Calculated properties

- Y3As2 (R-3m): r2SCAN formation energy -1.4 eV per atom
- SrAu3Ag2 (P6/mmm): vdW-DF-cx formation energy -0.3 eV per atom